Compound; Symmetry; System; Method; Result
monoclinic La4RhIn (001) surface; C2/c, monoclinic; slab thickness = 8.4 Å; HSE06; calculated band gap 0.00 eV
rhombohedral CdHgS2 (11-20) surface; R3m, rhombohedral; slab thickness = 6.2 Å; r2SCAN; electron affinity 4.31 eV